Calculated properties

compound, space group, system, functional, remark, result
CsMgBi, P4/nmm, "(100) face, 12.5 Å thin film", BLYP+D3(BJ), doubtful: it includes the strain energy of another functional's geometry, surface energy 0.61 J/m²
ScInAlN3, C2/c, -, HISS, -, computed smallest direct gap 3.738 eV; hole mass (harmonic mean over directions) 0.581 m_e
chalcopyrite ZnSnAs2, I-42d, "V substituting for Sn, 1 in 8", WC, -, net spin moment of the cell 1 μB; largest spin moment on one atom 1.458 μB
Ti3GaO, Cmcm, -, PBEsol, -, bulk modulus 165 GPa